Calculated properties

[HSE06] silver copper indium telluride AgCuIn2Te4 in No. 121, substitutional Cd on the Ag site (CdAg), 1 out of 4: theoretical widest band gap in the vicinity of the Fermi level = 0.576 eV, theoretical ε(lowest unoccupied) − ε(highest occupied) = 0.000 eV
[PBEsol] CuC3NH4I, neutral H vacancy (site 4 of 4) in a sheet, 40-atom cell: cell spin magnetic moment = 1 Bohr magnetons, maximum spin magnetic moment on a single atom = 0.117 Bohr magnetons
[HSE06] LaInAl intermetallic in No. 157, substitutional Ag on the In site (AgIn), 1 out of 9: near-Fermi-level density of states (DOS, window half-width ≈ 0.4 eV) = 0.473 states/eV per atom
[r2SCAN+D3(BJ)] S1 Se1 Sn1 in No. 186, 2D sheet, layer count 1 (remark: doubtful): IP = 6.65 eV
[LDA] Mo1 Re1 S2 Te2 (110) surface in No. 44, film thickness 5.0 Å (remark: doubtful: it includes the strain energy of another functional's geometry): surface energy per unit area = 0.73 J/m²
[HSE06] TaNb2Ag6 intermetallic in No. 166: near-Fermi-level density of states (DOS, window half-width ≈ 0.4 eV) = 0.256 states/eV per atom, enthalpy of mixing ΔH_mix from the P6/mmm end members NbAg2 and TaAg2 = -0.473 meV per atom
[HISS] TaCoNiAl in F-43m: near-Fermi-level density of states (DOS, window half-width ≈ 0.2 eV) = 0.699 states/eV per atom, Fermi velocity averaged over the Fermi surface = 3.263 10⁵ m/s
[HSE12s] magnesium silicide Mg3Si2 in No. 127, substitutional As on the Si site (AsSi), 1 out of 16: near-Fermi-level density of states (DOS, window half-width ≈ 0.4 eV) = 0.271 states/eV per atom
[BEEF-vdW] cobalt nickel germanide CoNiGe4 in No. 69, substitutional Sn on the Ge site (SnGe), 1 out of 16 (remark: doubtful: it includes the strain energy of another functional's geometry): ΔE_sub = 0.31 eV
[optPBE-vdW] B2 PdCu, substitutional Si on the Pd site (SiPd), 1 out of 16 (remark: doubtful: it includes the strain energy of another functional's geometry): ΔE_sub = -0.27 eV
[HSE06] ordered In0.75Al0.25As in No. 156: theoretical widest band gap in the vicinity of the Fermi level = 0.848 eV, theoretical ε(lowest unoccupied) − ε(highest occupied) = 0.848 eV
[MS-PBEl] C1 Ge1 Ru2 Y1 in No. 63: near-Fermi-level density of states (DOS, window half-width ≈ 0.4 eV) = 0.592 states/eV per atom
[PBEsol] lanthanum nickel nitride La2NiN2 in No. 139, neutral Ni vacancy (VNi), pure-element reservoirs, 25-atom supercell: ΔEf = 1.58 eV
[MACE-MPA-0 (machine-learned potential)] rocksalt InAs, neutral In antisite on the As site (InAs), supercell of 32 atoms, under indium-rich conditions: ΔEf = 0.17 eV
[GFN1-xTB (tight binding)] ordered Nb2Se0.25S0.75 in No. 107 (remark: doubtful: it relaxed to a cell whose proportions differ from the given one's by over 8%): near-Fermi-level density of states (DOS, window half-width ≈ 0.4 eV) = 1.696 states/eV per atom, enthalpy of mixing ΔH_mix from the P4/nmm end members Nb2Se and Nb2S = -1.538 meV per atom
[PET-MAD-S 1.6 (machine-learned potential)] AuAg intermetallic in No. 187, (11-20) surface plane, film thickness 8.6 Å: surface energy per unit area = 1.05 J/m²
[AM05] barium tin oxide BaSnO3 in No. 123, neutral O vacancy (VO) (site 2 of 2), (001) biaxial strain ε = -3%, 30-atom cell, relative to the pure elements: ΔEf = 3.85 eV
[HSE06] La2 P1 Te1 (11-20) surface in No. 160, film thickness 17.0 Å (remark: doubtful: it includes the strain energy of another functional's geometry): surface energy per unit area = 0.94 J/m²
[LDA] Sr3Pt intermetallic in No. 182 (remark: doubtful: it includes the strain energy of another functional's geometry): ΔEf = -0.49 eV per atom
[PBEsol] Be3CdZn3S7 in R3m, neutral Li interstitial, 42-atom cell, from the pure elements: ΔEf = 0.57 eV
[HSEsol] zirconium aluminum carbide Zr2AlC in No. 166: near-Fermi-level density of states (DOS, window half-width ≈ 0.2 eV) = 0.242 states/eV per atom, Fermi velocity averaged over the Fermi surface = 6.515 10⁵ m/s
[PBEsol] Cl2 Cs2 F4 Hf1 in No. 12, substitutional Te on the Cl site (TeCl), 1 out of 8: cell spin magnetic moment = 1 Bohr magnetons, maximum spin magnetic moment on a single atom = 0.574 Bohr magnetons
[HSE06] Ba2 Hf1 O1 S3 (010) surface in No. 71, film thickness 7.5 Å: surface energy per unit area = 0.70 J/m²
[HSE06] Mg2PtPd3 intermetallic in No. 65, (010) surface plane, film thickness 12.1 Å (remark: doubtful): near-Fermi-level density of states (DOS, window half-width ≈ 0.2 eV) = 0.303 states/eV per atom
[r2SCAN+rVV10] Cd4 Mg2 S3 Se3 in No. 156, neutral Se vacancy (VSe) (next to 1 Cd and 3 Mg), pure-element reservoirs, 48-atom supercell (remark: doubtful: it includes the strain energy of another functional's geometry): ΔEf = 3.88 eV
[PBEsol] ordered Pb3SnTe0.5S1.5Se2 in No. 8: ΔEf = -0.49 eV per atom
[PBEsol] uranium osmium boride UOs3B2 in No. 191, neutral Os antisite on the U site (OsU), supercell size: 36 atoms: mean outward NN displacement Δr around the defect = -0.027 Å, maximum host-atom displacement = 0.283 Å
[HSE06] InSn11O6F6Br6 in P1 (remark: doubtful): theoretical widest band gap in the vicinity of the Fermi level = 1.139 eV
[r2SCAN] CaMg6Zn6 intermetallic in No. 191, substitutional Cd on the Mg site (CdMg) (15-fold site), 1 out of 18: cell parameter a = 5.383 Å, unit-cell edge length c = 9.623 Å, mean dopant-site bond length (CN = 15) = 3.176 Å, volumetric strain based on volume per atom = -0.220 %
[r2SCAN] Pt1 Se1 Te1 in No. 164, 2D sheet, layer count 1: IP = 5.14 eV
[PBEsol] LaPd2Sn2 intermetallic in No. 12, (010) surface plane, film thickness 3.4 Å: surface energy per unit area = 1.37 J/m²
[PBEsol] ordered In0.2Ga0.4Al0.4N in No. 107: bulk modulus B0 = 213 GPa